Calculated properties

We ran PBEsol on HSE06 geometries on a Nb-for-Ga substitution (Nb_Ga) in monoclinic Ga2O3 (charge +1, spin 1/2, on the Ga site with 6 O at a mean 2.00 Å, about Cs symmetry, nucleus: Ga with 6 O at 1.92 to 2.08 Å, 3.12 Å from the atom with the most spin, mean of 2 alike) (remark: the isotropic part lacks core polarization) and found that its isotropic ⁶⁹Ga hyperfine coupling a is 379 MHz and its axial ⁶⁹Ga hyperfine coupling b (A∥ = a + 2b) is 2.55 MHz.

When the reaction Si-O + H2O → Si-OH + H-O of one molecule with one Si-O bond in a-TiSi2O6 (one site chosen for a low-lying TS, bond length 1.61 Å, attacked Si neighbors: 4 O, leaving O neighbors: 1 Si + 2 Ti, angles to the bond: 111°, 138°) is calculated with r2SCAN on r2SCAN+rVV10 geometries (remark: barely checked against measurements; a learned potential made the glass; other bonds change too; probably about 0.2 eV too low, to judge by coupled cluster on molecules; the search is unsure in glasses with a metal; includes the molecule's move from another atom, where it may react more easily; the attacked bond doesn't fully break), the activation barrier (from the molecule's lowest state beside the bond) is 0.94 eV.

We ran r2SCAN on HSE06 geometries on a defect pair of a Hf-for-Al substitution and an Al monovacancy (Hf_Al–V_Al) in 2H-AlN (charge +1, spin 3/2, about Cs symmetry, nucleus: Al with 4 N at 1.87 to 1.89 Å, 1.89 Å from the atom with the most spin, mean of 2 alike) (remark: the ground state is unsure; the isotropic part lacks core polarization) and found that its isotropic ²⁷Al hyperfine coupling a is -8.80 MHz and its axial ²⁷Al hyperfine coupling b (A∥ = a + 2b) is 0.40 MHz.

We ran r2SCAN+rVV10 on the reaction I(g) → I(surface) on I adsorbed on clean Rh(100), coverage 10.5 nm⁻² (cell area 1.15 nm²) (remark: this method missed its lab check; a rebuilt layer, which a real surface needn't reach; its electronic state is in doubt; r2SCAN+rVV10's magnetism here may be an artefact) and found that its mean reaction energy (from zero up to this coverage) is -2.85 eV.

We ran r2SCAN+rVV10 on the band of the Si-H stretch of SiH bonded to three Si (4 modes per cell) at the reacting site before the step Si-H* + Hf(OMe)4 → Si-Hf(OMe)3* + MeOH on Si(100)-(2×1), with one H on each dimer atom (1.2 nm² cell) and found that its harmonic wavenumber of the band's lowest mode is 2152 cm-1, its harmonic wavenumber of the band's highest mode is 2160 cm-1, its harmonic wavenumber (as seen by a field normal to the surface) is 2160 cm-1 and its harmonic wavenumber (as seen by a field parallel to the surface) is 2154 cm-1.

We ran RPBE on rescaled r2SCAN geometries on a free-standing 0.87 nm thick (0001) film of TaSi2 (P6222) (4 atomic layers, 300 K, current along [11-20]) (remark: not checked against measurements) and found that its ballistic conductance per width (Fermi level shifted by -0.2 eV) is 6.67 G₀/nm, its ballistic conductance per width (Fermi level shifted by -0.1 eV) is 6.59 G₀/nm, its ballistic conductance per width (Fermi level shifted by +0.1 eV) is 6.84 G₀/nm and its ballistic conductance per width (Fermi level shifted by +0.2 eV) is 6.86 G₀/nm.

We ran PBEsol on polar orthorhombic (Pca21) HfO2 with Ba on 6.25% of the cation sites and compensating vacancies on 3.12% of the O sites ((111) epitaxial film, -2% biaxial strain, alloy modeled by one Hf30Ba2O62 SQS) (remark: not checked against measurements) and found that its lattice constant a is 5.235 Å, its lattice constant b is 4.978 Å and its lattice constant c is 5.068 Å.

When P-4m2 InAlP2 doped with 1.4×10²¹ cm⁻³ C (12.5% of the In sites) (ordered alloy, periodic neutral dopants, undoped r2SCAN lattice, site symmetry m, no SOC) is calculated with TASK on r2SCAN geometries (remark: not checked against measurements; another form is close in energy, and other methods may prefer it; the valence band edge is ill-defined), the shift on doping of the lowest level into which the valence band edge splits (majority spin) is -0.200 eV, the spectral weight of the lowest level into which the valence band edge splits (majority spin) is 10 %, the shift on doping of the second-lowest level into which the valence band edge splits (majority spin) is -0.015 eV, the spectral weight of the second-lowest level into which the valence band edge splits (majority spin) is 40 %, the shift on doping of the third-lowest level into which the valence band edge splits (majority spin) is 0.231 eV and the spectral weight of the third-lowest level into which the valence band edge splits (majority spin) is 11 %.

We ran transition-state theory on r2SCAN+rVV10 on a single Ge adatom on Al(110) (remark: this method missed its lab check on barriers; the search for paths was incomplete; a saddle lies slightly off the traced path; the prefactor is assumed, and may be tenfold off) and found that its rate per path of exchange with a surface atom (25 °C) is 0.00032 s⁻¹, its rate per path of exchange with a surface atom (100 °C) is 0.50 s⁻¹, its rate per path of exchange with a surface atom (250 °C) is 2100 s⁻¹ and its rate per path of exchange with a surface atom (400 °C) is 220000 s⁻¹.

We ran r²SCAN on Ag diffusing by the vacancy mechanism in AlTa2C (P63/mmc, No. 194) (occupying the Al lattice site, associated with a missing Al atom) and found that its magnetic moment of Ag (at the transition state) is 0 μB, its relaxation volume (at the transition state) is 4.8 Å³, its shortest Ag-Ta distance (at the transition state) is 2.86 Å and its shortest Ag-Al distance (at the transition state) is 2.96 Å.

We ran r2SCAN+rVV10 on initially bare (110)-oriented rutile GeO2 after replacement of 5.6 × 10¹⁴ O atoms/cm² with 2 Cl per atom removed (cell area 1.07 nm²) (remark: a rebuilt layer, which a real surface needn't reach; sensitive to the slab's thickness) and found that its mean Bader charge before the modification (lifted surface Ge bonded to 3 Cl of the added atoms) is 2.54 e, its mean Bader charge after the modification (lifted surface Ge bonded to 3 Cl of the added atoms) is 2.12 e, its mean length of the intact back bonds to O before the modification (lifted surface Ge bonded to 3 Cl of the added atoms) is 1.911 Å and its mean length of the intact back bonds to O after the modification (lifted surface Ge bonded to 3 Cl of the added atoms) is 1.746 Å.

We ran HSE06-D3(BJ) on r2SCAN+rVV10 geometries on SnSSe on ZrS2 with the Se plane at the interface (Se-Sn-S upward), AbC CbA stacking (stacking written from the bottom layer up, anion sites capitalized, lattice mismatch fully accommodated by strain) (remark: not checked against measurements) and found that its electrostatic potential step (vacuum above minus below) is -263.5 mV.

When a defect pair of a Ge-for-La substitution and an O monovacancy (Ge_La–V_O) in hexagonal La2O3 (P-3m1, No. 164) (charge -1, on the O site with 4 La at 2.37 to 2.45 Å, atom: O with 1 Ge at 2.08 Å and 5 La at 2.60 to 2.92 Å, 2.1 Å from the defect) is calculated with HSE06 ΔSCF on r2SCAN geometries (remark: such values missed their lab check), the core-level O 1s binding-energy shift (relative to the same site in the perfect crystal) is 0.44 eV and the core-level O 1s binding-energy shift (relative to the mean over O's sites in the perfect crystal) is 0.17 eV.

When a defect pair of an Al-for-Mg substitution and a N-for-O substitution (Al_Mg–N_O) in MgO (Fm-3m, No. 225) (charge +1, spin 1/2, about C2v symmetry, nucleus: Mg with 5 O at 2.05 to 2.13 Å and 1 N at 2.16 Å, 2.16 Å from the atom with the most spin, mean of 4 alike) is calculated with PBEsol on HSE06 geometries, the quadrupole coupling eQVzz/h of ²⁵Mg is 1.76 MHz and the net spin on the atom (in its Voronoi cell) is 0.013 electrons.

When La on Zr's site next to interstitial H in ZrSiO4 (I41/amd) (charge 0, atom: O with 1 Si at 1.60 Å, 1 Zr at 2.17 Å and 1 La at 2.30 Å, 2.3 Å from the defect) is calculated with PBEsol ΔSCF on r2SCAN geometries (remark: such values missed their lab check), the core-level O 1s binding-energy shift (relative to the perfect crystal) is -0.37 eV.

We ran r2SCAN ΔSCF on r2SCAN+rVV10 geometries on a C atom (in CO; bonded to O, and to 3 Cu of the surface; one of 2 alike) of the adsorbed product of the step Co(C5H5)(CO)* → Co(C5H5)* + CO* (earlier: CoCp(CO)2 dissociates at its bond to CO) on pristine copper (111) substrate (1.14 nm⁻² coverage) (remark: its lab check passed, but had no case like this; may be in another magnetic state; the product may have lower forms) and found that its core-level C 1s binding energy (from the Fermi level, calibrated to one measured line) is 285.62 eV.

We ran PBE0-D3(BJ)//ωB97X-D3(BJ) on the gas-phase protolysis TaCl3I2 + HI → TaCl2I3 + HCl (remark: the same calculation in ωB97M-V missed its lab check on activation energies) and found that its activation enthalpy at 298 K (from separated reactants, singlet path) is 14.3 kJ/mol.

We ran HSE06 on interstitial C near the interface between nitrided SiO2 and the (11-20) face of 4H-SiC (in a-SiO2, 5.3 Å from interface 2, bonded to 1 O + 1 Si for q = +2 and 1 O + 2 Si for q = -1) (remark: one site in one model; shallow levels aren't counted; includes a wider rearrangement of the stack) and found that its stable charge with the Fermi level at the VBM of 4H-SiC is 2 e and its stable charge with the Fermi level at the CBM of 4H-SiC is 0.00 e.

We ran PBEsol ΔSCF on r2SCAN+rVV10 geometries on a C atom (in C11H19O2; bonded to 4 C; one of 2 alike) of reacted 2,2,6,6-tetramethyl-3,5-heptanedione (enol) (split into C11H19O2 (on Mo) and H (on O)) on Mo(110)-(2×1)-O (θ = 1/2, 3-fold hollow sites) (0.55 nm⁻² coverage) (remark: not checked against measurements; other products may be lower) and found that its core-level C 1s binding-energy shift (relative to C bonded to 4 C in gaseous Hthd, a mean over 2 such atoms, after adding the adsorbate-free surface's work function) is -0.27 eV.

When an Pd atom occupying an W site in amorphous Ni55W45 (avg. over sites) is calculated with r²SCAN (remark: not checked against measurements; a learned potential made the glass; only 1 site gave a value; sites were chosen for an easy hop of the host's atom), the binding energy to a neighbouring W vacancy (positive if they attract) is 0.20 eV and the barrier to hop into a neighbouring W vacancy is 0.41 eV.

We ran r2SCAN ΔSCF on r2SCAN+rVV10 geometries on a C atom (in C8H8O2Ru; bonded to H, 2 C and Ru; C-C 1.43 to 1.52 Å, C-Ru 2.25 Å; one of 2 alike) of the adsorbed product of the step Ru(chd)(CO)3 → Ru(chd)(CO)2* + CO (chd = 1,3-cyclohexadiene) on hydroxylated α-Al2O3(0001), with 15.3 bridging OH per nm² (coverage 0.73 per nm²) (remark: not checked against measurements; the product may have lower forms) and found that its core-level C 1s binding-energy shift (relative to C bonded to H, 2 C and Ru in gaseous Ru(chd)(CO)3, C-C 1.43 to 1.51 Å, C-Ru 2.22 Å) is -1.62 eV, its initial-state part of the C 1s shift (relative to C bonded to H, 2 C and Ru in gaseous Ru(chd)(CO)3, C-C 1.43 to 1.51 Å, C-Ru 2.22 Å) is -0.79 eV and its final-state (screening) part of the C 1s shift (relative to C bonded to H, 2 C and Ru in gaseous Ru(chd)(CO)3, C-C 1.43 to 1.51 Å, C-Ru 2.22 Å) is -0.83 eV.

When a surface S atom (bonded to Zn, and to Si of the adsorbate; accepting 2 H bonds from S; 0.1 Å below the adsorbate-free surface's top heavy atom) beside the adsorbed product of the step S-H* + SiH3(NiPr2) → S-SiH3* + HNiPr2 on sphalerite-type ZnS(110) with one H2S for each top-layer Zn, one third of them dissociated into SH and H (0.82 nm⁻² coverage) is calculated with r2SCAN+rVV10 (remark: the surface is metastable, as it has a lower form; the product may have lower forms), the bond length S-Zn is 2.30 Å, the bond length S-Si (to the adsorbate) is 2.12 Å and the shortest hydrogen-bond length from H to its acceptor (accepted from S) is 2.23 Å.

We ran HSE06 on Cl on Se's site next to O on Se's site in 2H-WSe2 (P63/mmc) (2H polytype, at the measured lattice, charge +1, C3v symmetry, local vibrational mode: the 3rd highest of 4) (remark: may lie within the host's longitudinal optical band) and found that its harmonic wavenumber is 326 cm-1.

When Ce substituting for Hf at the 180° domain wall on (010) in ferroelectric orthorhombic (Pca2_1) Hf0.5Zr0.5O2 (tetragonal pattern unchanged across the wall, polar layers unshifted, cations ordered in alternating planes ⊥ c, charge q = 0, defect position (0, 0, 0) in nonpolar parent-cell coordinates, wall area 53 Å²/defect, non-crossing wall motion (each O stays in its own cation tetrahedron)) is calculated with LDA on r2SCAN+rVV10 geometries (remark: not checked against measurements; the wall slides freely from some places), the highest overall climb for the wall to pass the defect (easier direction) is 0.475 eV and the highest overall climb for the wall to pass the defect (harder direction) is 0.497 eV.

When an ordered monolayer of the carboxylic acid C12H25NO2 (R-COOH → RCOO* + H*, R = 11-aminoundecyl, H* on a surface anion) on rutile TiO2, clean (110) surface is calculated with optB88-vdW on rev-vdW-DF2 geometries (remark: not checked against measurements; sensitive to the slab's thickness; a small difference, which magnifies errors; at one density or more, protons moved, so the layer isn't quite the equation's product), the reaction energy per added molecule (on going from 2.61 to 3.49 per nm², negative if favourable) is -3.1 eV.

When O_i migration in MoSi2 (I4/mmm, No. 139) (along the fastest diffusion direction, in the (001) plane) is calculated with RPBE + harmonic transition-state theory on rescaled r2SCAN geometries and vibrations (remark: not checked against measurements), the log10 of the diffusivity in m²/s (100 °C) is -17.3, the log10 of the diffusivity in m²/s (400 °C) is -12.2, the log10 of the diffusivity in m²/s (800 °C) is -9.8, the activation energy of diffusion (Arrhenius slope at 400 °C) is 0.86 eV and the log10 of the diffusion prefactor D0 in m²/s (400 °C) is -5.8.

We ran ωB97X-D3(BJ) on the reactant complex of the gas-phase ligand exchange Sn(C2H5)2(CH3)2 + Zn(C2H5)2 → Sn(C2H5)3(CH3) + Zn(C2H5)(CH3) (singlet) and found that its Zn-C distance (bond that the reaction forms) is 3.07 Å and its Zn-C Mayer bond order (bond that the reaction forms) is 0.05.

We ran DD-r2SCAN on a defect pair of a C antisite on the Si site and a C antisite on the Si site (C_Si–C_Si) in 4H-SiC (P63mc, No. 186) (energetically preferred configuration in each charge state) (remark: the pair may not be bound; not checked against measurements) and found that its relaxation volume (charge 0) is -19.3 Å³, its slope of the formation energy with tensile biaxial strain in the (001) plane (charge 0) is 521 meV/%, its slope of the formation energy with tensile strain under uniaxial stress along [100] (charge 0, minimum over orientations) is 202 meV/% and its slope of the formation energy with tensile strain under uniaxial stress along [100] (charge 0, maximum over orientations) is 219 meV/%.

We ran RPBE//rev-vdW-DF2 on the reaction Ir(EtCp)(chd)* → Ir(EtCp)* + chd* on Ir(111) precovered with 7.4 O per nm² (1.61 nm² cell, chd: 1,3-cyclohexadiene) (remark: any barrier to entering the layer is left out; DFT didn't follow the whole path) and found that its energy of the transition state relative to the gas-phase reactant is 2.16 eV.

We ran PBEsol on the band of the skeletal bend at C bonded to three C and N (mixed with the rock of CH3 bonded to C; the 2nd highest in wavenumber of 3 such; one mode per cell) at the reacting site before the step O-SiH2(NHtBu)* + H2O → O-SiH2(OH)* + tBuNH2 (earlier: SiH2(NHtBu)2 binds at O-H and loses NHtBu as tBuNH2) on a-InGaZnO4 with 6.9 surface OH sites per nm² (simulation cell of 1.2 nm²) (remark: such values missed their lab check in r2SCAN+rVV10; one small patch, and a learned potential made the glass) and found that its harmonic wavenumber is 377 cm-1.

We ran r²SCAN on an O atom (bonded to 4 In; 3.93 Å from the defect) at an O vacancy holding two H (charge 0; as two H on metals; the missing O was bonded to 4 In; nearest metals In at 2.1 Å, In at 2.2 Å, In at 2.3 Å, In at 2.4 Å and Ga at 3.2 Å) in amorphous In-Ga-Zn oxide (In:Ga:Zn = 4:1:1) (remark: not checked against measurements; a learned potential made the glass; with the core hole its sign may differ) and found that its initial-state O 1s binding-energy shift (relative to its element's mean in the defect-free film) is -0.12 eV and its initial-state O 1s binding-energy shift (relative to the same atom without the defect) is -0.07 eV.

When an ordered monolayer of the phosphonic acid C7H9O3P (R-PO(OH)2 → RPO3H* + ½ H2, R = benzyl) on pristine (111) facet of Ni is calculated with r2SCAN+rVV10 on rev-vdW-DF2 geometries (remark: this kind of calculation missed its lab check), the packing density with the lowest energy per molecule (out of 3.21, 3.85 and 4.81) is 3.85 molecules/nm².